First-principles data

When AsGa2In3Sb4 (space group Cm) is calculated with DFT-LDA, the enthalpy of formation is -0.12 eV/atom.
We ran PBE+D3(BJ) on a 2D sheet of H2LiO2P (space group C2/m) (number of layers: 2) and found that its ionisation energy is 6.26 eV.
When NaO2Sb(001) surface (space group C2/c) (thickness t = 6.6 Å) is calculated with GGA-PBEsol, the theoretical smallest valence-to-conduction band gap at the same k-point is 1.647 eV.
When V_N^0 in CNNb2 (space group Pmmn) (cell size N_atoms = 32) is calculated with GGA-PBE, the electronic density of states near the Fermi level (within about 0.4 eV) is 0.402 states/eV per atom.